First-principles data

Within r2SCAN+rVV10, Ba₁₉Se₂₁ [#2] is found to have a ΔHf of -2.2 eV per atom.
Within r2SCAN+rVV10, Li₂ZnSe₂ [#137] is found to have a mean atomic volume of 20 Å3/atom.